Computed values

compound  space group  functional  logarithmic average phonon frequency ω_log with spin-orbit coupling [meV]  electron–phonon coupling constant times mean square phonon energy, including spin–orbit coupling [meV²]
Ta2WRu  Fm-3m  DFT (PBEsol)  18.8  52
Al2 W1 Zn1  #139  DFT (PBEsol)  20.0  50